DFT results

Si⁰–Si²⁺–O migration pathway for aluminum at the interface of (001)-oriented silicon with SiO2 (model B, entry 27: Si–Si = 2.36 Å, Si–O–Si = 143°)
functional: PET-MAD (a learned potential)
energy change in the hop: -1.12 eV
migration barrier: 0.0280 eV

+3%-strained iridium (111) surface with adsorbed O atoms
functional: r²SCAN (four layers)
O adsorption energy at 1/4 ML: -2.09 eV
change in work function at 1/4 ML: 0.01 eV